r2SCAN predicts that ordered PbZr0.5Ti0.5O3 in P4/mmm (at p = 3 GPa) has a cell length a of 4.050 Å, a lattice constant c of 8.019 Å, a theoretical density of 8.199 g cm⁻³, an average nearest-neighbour interatomic distance of 2.138 Å, a shortest bond length from Pb to its first coordination sphere of 2.775 Å and a d_max from Pb to its first coordination shell of 2.927 Å.
rVV10 predicts that CuAuO2 in R-3m has an average DOS within approximately ±0.2 eV of the Fermi level of 0.472 states/eV per atom and a mean magnitude of the group velocity on the Fermi surface of 3.365 10⁵ m/s.
GFN1-xTB (tight binding) predicts that Ga2PAs in Pmn21 (+2.4% uniaxial strain along [010]) has an atomic volume of 23.5 Å³ per atom.
PBE predicts that Ga2BaAs2 in P21/c ((001) biaxial strain, ε∥ = +2.4%, ε⊥ = 0) has an average nearest-neighbour interatomic distance of 2.727 Å, a shortest bond length from As to its first coordination sphere of 2.567 Å and a d_max from As to its first coordination shell of 2.638 Å.
LDA predicts that TaSi4C3Ge2 in P3m1 (at 1 GPa) has a theoretical band gap of 0.00 eV.
TPSS predicts that NbZrO4 in P-4m2 has an average DOS within approximately ±0.2 eV of the Fermi level of 0.643 states/eV per atom.
r2SCAN gives HfZr2TiO8 in P-4m2 (at 8 GPa) an atomic volume of 10.5 Å³ per atom.
PBE+U gives VCa2Ge2O8 in P4bm a formation energy from the elements of -2.58 eV per atom.
PBEsol gives a sheet of ordered W0.5Mo0.5Te2 (biaxial strain ε∥ = +4%) an E_strained − E_unstrained of 41.02 meV/atom and an average in-plane stress (tensile positive) of 4.322 N/m.
PBEsol gives a sheet of ordered Ge0.5Sn0.5Cl2 (with the lattice vectors of CdSnCl4) an E_vac − E_VBM of 6.95 eV.
SevenNet-0 (machine-learned potential) predicts that Fe2CoNi in R-3m has an atomic volume of 11.3 Å³ per atom.
GW (G0W0 from PBE) gives galena (lead(II) sulfide) in Fm-3m (+2.25% biaxial strain parallel to (001)) a theoretical band gap of 0.91 eV. Experiment gives unstrained PbS (Fm-3m) a band gap of 0.41 eV (direct).
rev-vdW-DF2 predicts that MoSnS4 in P-3m1 has an atomic volume of 20.2 Å³ per atom.
PBE gives Pb3La in Pm-3m a bulk modulus B0 of 46 GPa.
PBEsol predicts that Ni2Pt2Pd in Imm2 (with the lattice vectors of CoPt2Ni2) has a magnetic moment of 0.42 μB per atom.
r2SCAN gives TiW in Pm-3m a formation energy from the elements of 0.13 eV per atom.